| Compound | Case | Functional | Remark | Result |
|---|---|---|---|---|
| amorphous InGaZnO4 of low density (5.53 g/cm³) | O atom (bonded to 1 In, 1 Ga and 1 Zn; 3.60 Å from the defect) at interstitial H (charge -1; as a hydroxyl; nearest metals Zn at 2.5 Å, Zn at 2.5 Å, In at 2.6 Å, Ga at 2.7 Å and Ga at 2.9 Å) | r2SCAN | such values missed their lab check; a learned potential made the glass; metals trap two of the electrons, and in HSE06 such forms are almost never as stable as charge +1 | electric quadrupole coupling constant C_Q of the O-17 nucleus 5.73 MHz; EFG tensor asymmetry 0.43 |
| amorphous SiO2 with 4.1 OH per nm² | reaction MoF6 → MoF5* + F* at a full inhibitor layer of (dimethylamino)trimethylsilane (bound by SiMe3(NMe2) + H* → SiC3H9* + C2H7N; 2.8 per nm²), 1.45 nm² cell | rev-vdW-DF2//r2SCAN+rVV10 | not checked against measurements; one patch of a glass that a learned potential made; the slab has a lower form | energy of the adsorbed products relative to the separated reactants 0.53 eV |